Computed values

[DFT (r2SCAN)] Sr₃Bi₂Se₆ (strontium bismuth selenide) in C2/m: crystallographic density Dx = 5.72 g/cc, decomposition energy (negative if stable) = 35 meV per atom, cohesive energy = 3.74 eV per atom
[DFT (r2SCAN)] Yb2Te5O13 in P-1: elongation of the Wulff shape = 1.36, equilibrium crystal shape (ECS) flatness = 1.83, percentage of total facet area from the dominant form in the equilibrium morphology = 47 %, weighted surface energy of the Wulff shape = 0.36 J/m2, formation energy of a 5 nm nanoparticle = -1.684 eV per atom, sphericity of the equilibrium crystal shape = 0.80